DFT results

We ran HSE06 ΔSCF on r2SCAN geometries on a Ga atom (neighbours O at 1.82, 1.82 and 1.94 Å; H at 1.63 Å; nearest metal In at 3.10 Å; 1.63 Å from the defect) at an O vacancy holding one H (charge +1; as H on metal; the missing O was bonded to 1 In and 2 Ga; nearest metals Ga at 1.7 Å, Ga at 2.2 Å, In at 2.3 Å, In at 3.0 Å and Zn at 3.4 Å) in amorphous In-Ga-Zn oxide (In:Ga:Zn = 2:1:1) (remark: not checked against measurements; a learned potential made the glass; without the cell's charged background, about 0.2 eV higher per unit of positive charge) and found that its core-level Ga 2p binding-energy shift (relative to its element's mean in the defect-free film) is -0.05 eV.